Q: What does PET-OMAD-S (machine-learned potential) give for PdZnAgCu (space group P4mm)?
A: The bulk modulus is 138 GPa.

Task: estimate the MACE-MPA-0 (machine-learned potential) result for Mg2Sc2Ni (space group I4/mmm).
Answer: bulk modulus 56 GPa

Q: What does DFT (LDA) give for V3Cu (space group Cmmm)?
A: The lowest optical phonon at the zone centre (negative if imaginary) is 95.43 cm⁻¹.

Task: estimate the SevenNet-0 (machine-learned potential) result for Hf3MoN (space group Pm-3m).
Answer: lowest optical phonon at the zone centre (negative if imaginary) 27.35 cm⁻¹